Simulation summary

compound	space group	case	method	remark	result	experiment
Rh2InSn2Sb	Fmm2	-	DFT-r2SCAN	-	bulk elastic modulus 121 GPa	-
MnGaGe	#129	(001) face	DFT-r2SCAN	-	vacuum work function 4.78 eV	-
Cr$_3$Ta$_9$S$_{16}$	#164	-	DFT-r2SCAN	-	rigidity modulus 67 GPa; elastic modulus 165 GPa	-
KIn3Cr2V2Cl12	C2	-	DFT-r2SCAN	-	mass density 3.46 g/cm3; E$_{hull}$ (compound itself excluded from the hull) 34 meV per atom; cohesive energy 3.43 eV/atom	-
ordered AlSb$_{0.5}$As$_{0.5}$	#186	-	r2SCAN+rVV10	-	rigidity modulus 37 GPa; elastic modulus 93 GPa	-
betaII-lithium cobalt orthosilicate	-	start: r²SCAN	spin-polarised G0W0 from r2SCAN	-	G0W0 quasiparticle energy of the lowest unoccupied d level measured from E$_C$ (r2SCAN start) 0.03 eV	-
AgCuU$_2$V$_2$O$_{12}$	#14	-	DFT-r2SCAN	-	rigidity modulus 15 GPa; elastic modulus 39 GPa	-
SnO$_2$ (stannic oxide)	#60	-	DFT-HSE06	-	calculated min. direct gap 3.11 eV	SnO2 (rutile, P42/mnm): band gap = 3.7 eV (0 K)
Al$_2$V$_4$O$_{13}$	#12	-	DFT-r2SCAN	-	bulk elastic modulus 157 GPa	-
HfNbC$_2$	#129	(110) face	DFT-r2SCAN	on (110), O next to Hf, H to C and Hf	energy barrier for H$_2$O dissociation from the molecularly adsorbed state (r²SCAN) 0.34 eV; H$_2$O dissociation TS energy (r2SCAN) -0.39 eV	-
KCaF3	Pnma	-	DFT-r2SCAN	-	mass density 2.73 g/cm3; E$_{hull}$ (compound itself excluded from the hull) 1 meV per atom; cohesive energy 4.83 eV/atom	KCaF3 (Pnma): density = 2.67 g/cm³ (single crystal, laser host, lightly Yb-doped)
Cd$_2$GeTe$_4$	#82	interstitial Cu atom (Cu$_\text{i}$)	r2SCAN+rVV10	may include the filling of a band	binding energy E$_b$ of one inserted Cu atom -0.59 eV	-